Computed values

B- and P-doped silica glass with B:P:Si = 3:2:14 (simulated as Si28B6P4O75), reaction P=O + H2 → P(H)-OH of one molecule with one P=O bond, at one 1.46 Å bond picked for a low transition state, with the attacked P bonded to O at 1.46, O at 1.56, O at 1.57 and O at 1.58 Å, and the double bond's O to 1 P, with the molecule beside it, before it reacts | r2SCAN+rVV10 (remark: the glass is a bond-switching model) | interatomic distance of the attacked P from the double-bond O: 1.46 Å | separation between the P under attack and the incoming molecule's attacking H: 3.33 Å | interatomic distance between the reacting molecule's attacking H and the migrating H: 0.74 Å | d(O–H) between the double bond's O and the transferred H: 2.44 Å